DFT results

K2Zn5As4 [Cmcm]
functional: hybrid DFT (HSE06)
calculated band-gap energy: 1.07 eV

RaAgTeF [P4/nmm]
functional: hybrid DFT (HSE06)
calculated band-gap energy: 2.21 eV

monoclinic Sr2VN3 [C2/c]
functional: hybrid DFT (HSE06)
calculated band-gap energy: 2.55 eV

tetragonal TiFe6Al [P4/mmm]
functional: DFT (r2SCAN)
calculated band-gap energy: 0.00 eV

Pb3GeBr6Cl2 [C2/m]
functional: hybrid DFT (HSE06)
calculated band-gap energy: 2.86 eV

monoclinic SiO2 [Cc]
functional: hybrid DFT (HSE06)
calculated band-gap energy: 7.50 eV
lab value: SiO2 (amorphous, fused silica): band gap = 9.0 eV (298 K)

tetragonal Rb2SnI2Br4 [I4/m]
functional: r2SCAN+rVV10
calculated band-gap energy: 1.29 eV

monoclinic AgPdBr4 [C2/c]
functional: hybrid DFT (HSE06)
calculated band-gap energy: 0.96 eV

orthorhombic FrTl2F7 [Cmmm]
functional: DFT (r2SCAN)
calculated band-gap energy: 2.60 eV

Cs2NaVF6 [C2/m]
functional: hybrid DFT (HSE06)
calculated band-gap energy: 3.64 eV

triclinic LiV3O6 [P1]
functional: hybrid DFT (HSE06)
calculated band-gap energy: 2.29 eV

rhombohedral KLi2CeI6 [R3]
functional: hybrid DFT (HSE06)
calculated band-gap energy: 4.16 eV

triclinic Na2PbP2O7 [P-1]
functional: hybrid DFT (HSE06)
calculated band-gap energy: 5.62 eV

trigonal ordered Rb1.5K0.5TeO3 [P-3m1]
functional: hybrid DFT (HSE06)
calculated band-gap energy: 4.72 eV

cubic Rb2PtUO6 [Fm-3m]
functional: DFT (r2SCAN)
calculated band-gap energy: 1.37 eV

monoclinic K3Nd2SbTe6 [C2/m]
functional: hybrid DFT (HSE06)
remark: 4f levels left out
calculated band-gap energy: 2.35 eV